Simulation summary

According to harmonic phonons in HSE06 (with PBEsol+U's Born charges), Ba$_{4}$SrFeW$_{2}$O$_{12}$ [C2/m] (element: Sr) has a root-mean-square displacement of Sr along one axis at 0 K by HSE06 of 0.0363 Å and a root-mean-square displacement of Sr along one axis at 298 K by HSE06 of 0.073 Å.